DFT results

H-terminated Si(111), reaction GeH3SiH3(g) + H* → GeH3* + SiH4(g) (exchange with a surface group; the molecule's Ge atom gives one of its own H atoms to the leaving group, and takes the surface's) at a surface Si atom, 1.15 nm² surface cell / transition-state theory on HSE06-D3(BJ)//r2SCAN+rVV10 with a ωB97M-V cluster correction (remark: not checked against measurements) / log10 of the rate of crossing the barrier in s⁻¹ (from the gas at 1 Torr, per free site, 400 °C): -6.7 / log10 of the rate of crossing the barrier in s⁻¹ (from the gas at 1 Torr, per free site, 600 °C): -4.4 / log10 of the rate of crossing the barrier in s⁻¹ (from the gas at 1 Torr, per free site, 800 °C): -2.9 / log10 of the rate of crossing the barrier in s⁻¹ (from the gas at 1 Torr, per free site, 1000 °C): -1.9 / log10 of the rate constant of crossing the barrier in s⁻¹ (from the adsorbed state, 400 °C): 1.7 / log10 of the rate constant of crossing the barrier in s⁻¹ (from the adsorbed state, 600 °C): 4.3
α-cristobalite SiO2(101) with single silanols (one OH per surface Si) at 4.9 per nm², reaction O-Fe(C5H5)* + N2H4 → O-Fe(NHNH2)* + CpH (co-reactant's ligand exchange; following O-H* + FeCp2 → O-Fe(C5H5)* + CpH; the grafted Fe is bonded to one O and one OH of the surface), surface cell area 1.63 nm² / transition-state theory on HSE06-D3(BJ)//r2SCAN+rVV10 (remark: r2SCAN+rVV10 missed its lab check on barriers; a lower path may exist; the products lie above the transition state) / log10 of the rate of crossing the barrier in s⁻¹ (from the gas at 1 Torr, per free site, 200 °C): -2.8 / log10 of the rate of crossing the barrier in s⁻¹ (from the gas at 1 Torr, per free site, 300 °C): -2.2 / log10 of the rate of crossing the barrier in s⁻¹ (from the gas at 1 Torr, per free site, 400 °C): -1.7 / log10 of the rate constant of crossing the barrier in s⁻¹ (from the adsorbed state, 100 °C): -5.9 / log10 of the rate constant of crossing the barrier in s⁻¹ (from the adsorbed state, 200 °C): -2.1 / log10 of the rate constant of crossing the barrier in s⁻¹ (from the adsorbed state, 300 °C): 0.4